DFT results

Formula & Space group & Theory & Elastic modulus C44 [GPa] & Hill-averaged Poisson ratio & Speed of sound (longitudinal, polycrystalline) [km s⁻¹] & Polycrystalline transverse sound velocity [km s⁻¹] & Debye temperature ΘD from the average sound velocity [K] \\
\hline
Y3CuZn2 & P-3m1 & PET-OMAD-S (machine-learned potential) & 28.42 & 0.295 & 4.173 & 2.251 & 270.0 \\